{"compound": "In2PSb", "space_group": "Pm", "system": "Al substituting for In (site 4 of 6), 1 in 12", "method": "PET-OMAD-S (machine-learned potential)", "substitution energy E_sub [eV]": -0.39}
{"compound": "Hf5Ti2C7", "space_group": "C2/m", "system": "N substituting for C (site 2 of 4), 1 in 21", "method": "PET-OMat-S (machine-learned potential)", "substitution energy E_sub [eV]": -2.35}
{"compound": "MnFeIrAl", "space_group": "R3m", "system": "Pt substituting for Fe, 1 in 8", "method": "DFT (r2SCAN)", "remark": "doubtful: it includes the strain energy of another functional's geometry", "substitution energy E_sub [eV]": -1.83}
{"compound": "Rb4AuICl2", "space_group": "P2/m", "system": "Br dopant on a Cl site (Br_Cl) (site 2 of 2), 1-in-8 replacement", "method": "SevenNet-l3i5 (machine-learned potential)", "substitution energy E_sub [eV]": 0.23}
{"compound": "ordered In0.5Ga0.25Al0.25Sb", "space_group": "P-4m2", "system": "Cd dopant on an In site (Cd_In) (site 2 of 3), 1-in-8 replacement", "method": "DFT-PBEsol", "substitution energy E_sub [eV]": 0.46}
{"compound": "CsCl-type ruthenium aluminide", "system": "Hf dopant on an Al site (Hf_Al), 1-in-16 replacement", "method": "vdW-DF3-opt2", "substitution energy E_sub [eV]": -0.43}
{"compound": "ordered LaAs0.5Sb0.5", "space_group": "R-3m", "system": "Bi dopant on a Sb site (Bi_Sb), 1-in-7 replacement", "method": "DFT-PBEsol", "substitution energy E_sub [eV]": 0.41}
{"compound": "monoclinic indium germanate", "system": "Zr dopant on an In site (Zr_In), 1-in-6 replacement", "method": "hybrid DFT (HSE06)", "remark": "doubtful: it includes the strain energy of another functional's geometry", "substitution energy E_sub [eV]": -4.02}
{"compound": "GeSi4C2", "space_group": "Cm", "system": "As dopant on a Si site (As_Si) (site 5 of 8), 1-in-24 replacement", "method": "DFT-PBEsol", "substitution energy E_sub [eV]": 0.17}
{"compound": "Y3PdAg2", "space_group": "P-3m1", "system": "Cd dopant on a Pd site (Cd_Pd), 1-in-6 replacement", "method": "DFT (r2SCAN)", "substitution energy E_sub [eV]": 0.92}
{"compound": "NiAs-type titanium monoselenide", "system": "Sc dopant on a Ti site (Sc_Ti), 1-in-18 replacement", "method": "DFT (r2SCAN)", "substitution energy E_sub [eV]": -0.93}
{"compound": "Hg5Zn3Te8", "space_group": "P1", "system": "Al substituting for Zn (site 2 of 3), 1 in 6", "method": "TM", "remark": "doubtful: it includes the strain energy of another functional's geometry", "substitution energy E_sub [eV]": 0.64}